First-principles data

r²SCAN run on tetragonal Cu₂BeGeS₄ (space group #121) finished: enthalpy of formation = -0.59 eV per atom
r²SCAN+rVV10 run on 2H-TaTe₂ finished: largest atomic magnetic moment = 0.45 μB, spontaneous magnetization = 0.00 T, modulus of the electron spin polarization P(E_F) = 0.0 %, min(E_non-FM) − E_FM = -12 meV per magnetic atom
r²SCAN run on trigonal LiCaAlN₂ (space group #156) finished: D_calc = 3.05 g cm⁻³, decomposition energy (negative if stable) = 104 meV atom⁻¹, energy of cohesion = 4.49 eV per atom
r²SCAN run on NaBC (space group P63/mmc) finished: volume = 9.4 Å³/atom
PBEsol run on hexagonal NbBeSi (space group #187) finished: electron-phonon-coupling-weighted log-average phonon energy = 21.9 meV, London penetration depth λ_L in the clean limit = 42 nm, clean-limit coherence length = 1549 nm, λ_ep⟨(ħω)²⟩ = 368 meV²
r²SCAN's bands fitted to HSE06's (with spin-orbit coupling) run on 2H-LiNbS₂, temperature: 300, bands: hse06, carriers: holes, doping: 19 finished: E_g of the adopted band structure in HSE06 with spin-orbit interaction = 1.14 eV
PBEsol run on WC-type NbN (space group P-6m2) finished: line resistivity at 8 nm linewidth and 300 K (square cross-section) = 79.7 μΩ·cm
r²SCAN run on trigonal NaCu₄S₄ (space group #164) finished: maximum zone-center phonon frequency without the nonanalytic correction = 441 cm^-1, frequency of the lowest-lying optical mode = 32 cm^-1, frequency of Na vibrating in phase with its periodic images = 149 cm^-1
r²SCAN run on ScZr (space group Pm-3m) (remark: the magnetic order is undecided) finished: largest atomic magnetic moment = 0.37 μB, spontaneous magnetization = 0.00 T, modulus of the electron spin polarization P(E_F) = 0.0 %, min(E_non-FM) − E_FM = -3 meV per magnetic atom
r²SCAN run on trigonal Hf₄Ti₂C (space group #164) finished: enthalpy of formation = -0.28 eV per atom
PBEsol run on ThCr2Si2-type BaRu₂As₂ finished: intrinsic (phonon-limited) resistivity along the easy transport direction at 300 K = 24.74 μΩ·cm, ratio of the largest to the smallest principal resistivity = 1.20, phonon-limited electrical resistivity at 77 K from the Ziman formula = 4.53 μΩ·cm, phonon-limited TCR at 300 K = 0.36 % per K, electron mean free time in the Drude model at 300 K = 20.5 fs, plasma frequency (PBEsol) = 3.02 eV
r²SCAN+rVV10 run on hexagonal KCdSn (space group #194) finished: width of the hyperbolic energy window = 0.68 eV, chroma = 9, L* = 68, CIELAB a* = -8, colour coordinate b* = -4, lowest of the three principal plasma energies = 2.91 eV
r²SCAN+rVV10 run on Cs2SiAsP (space group P-1) finished: magnetic moment per atom = 0.00 Bohr magnetons per atom
r²SCAN run on orthorhombic ScNb₂As (space group #63) finished: computed energy gap = 0.00 eV
r²SCAN+rVV10 run on tetragonal Tl₂MgHfS₄ (space group #121) finished: D_calc = 6.13 g cm⁻³, decomposition energy (negative if stable) = 139 meV atom⁻¹, energy of cohesion = 4.36 eV per atom
PBEsol run on tetragonal Li₂HgBr₄ (space group #121) finished: enthalpy of formation = -1.06 eV per atom